First-principles data

| Formula | System | Functional | Remark | Result |
|---|---|---|---|---|
| trivalent silicon defect bonded to three oxygen atoms near the SiO₂/Si(001) interface in model 4 | 3.3 Å into the amorphous SiO2 from interface 1, total charge 0, reaction: Si• + H2 → Si-H + H | HISS | one path at one site in one model; the products have a lower arrangement; the same calculation in HSE06 missed its lab check | energy of the final state relative to the neutral dangling bond alone and H2 in the gas 0.29 eV |
| N-Si2Ga dangling bond near the polar GaN/Si₃N₄ interfaces | 1.1 Å into the amorphous Si3N4 from interface 1, the Ga face, (0001), of GaN against Si3N4, total charge 0, reaction: N• + H2 → N-H + H | r2SCAN+rVV10 | one path at one site in one model; the released atom ends up bonded, not free; the products have a lower arrangement; not checked against measurements | energy of the final state relative to the neutral dangling bond alone and H2 in the gas 0.81 eV |
| N DB with two Si back bonds near the Si₃N₄/Al₀.₂₅Ga₀.₇₅N interfaces on the polar faces | 1.8 Å into the amorphous Si3N4 from interface 2, the N face, (000-1), of Al0.25Ga0.75N against Si3N4, total charge 0, reaction: among the atoms of N• + H2, a step that breaks N-H and N-H and forms N-Si, N-H and Si-H | r2SCAN+rVV10 | one path at one site in one model; the products have a lower arrangement; not checked against measurements | energy of the final state relative to the neutral dangling bond alone and H2 in the gas -0.31 eV |
| Si DB backed by three O atoms near the Si₀.₇₅Ge₀.₂₅(001)/SiO₂ interface, Si₀.₇₅Ge₀.₂₅ strained to Si | 3.6 Å into the amorphous SiO2 from interface 2, total charge 0, reaction: Si• + H2 → Si-H + H | LC-ωPBE | one path at one site in one model; the products have a lower arrangement; the same calculation in HSE06 missed its lab check | energy of the final state relative to the neutral dangling bond alone and H2 in the gas 0.29 eV |
| near-interface N-Ga3 dangling bond for Al₂O₃ on Al₀.₂₅Ga₀.₇₅N(0001) | 1.0 Å into the Al0.25Ga0.75N from interface 2, the N face, (000-1), of Al0.25Ga0.75N against Al2O3, total charge 0, reaction: N• + H2 → N-H + H | r2SCAN+rVV10 | one path at one site in one model; not checked against measurements | energy of the final state relative to the neutral dangling bond alone and H2 in the gas -0.14 eV; reaction energy from separated reactants to separated products -0.15 eV |
| Si dangling bond (backed by three Si) near the interface of HfO2/SiO2 on Si(001) (model 2) | 0.6 Å into the Si from interface 1, the upper (001) face of Si against SiO2, total charge 0, reaction: Si• + H2 → Si-H + H | HISS | one path at one site in one model; the products have a lower arrangement; the same calculation in HSE06 missed its lab check | energy of the final state relative to the neutral dangling bond alone and H2 in the gas 1.02 eV |
| an N dangling bond (backed by three Ga) near the interface of SiO2 on the polar faces of GaN | 1.0 Å into the GaN from interface 2, the N face, (000-1), of GaN against SiO2, total charge 0, reaction: N• + H2 → N-H + H | RPBE | one path at one site in one model; the products have a lower arrangement; not checked against measurements | energy of the final state relative to the neutral dangling bond alone and H2 in the gas 0.63 eV |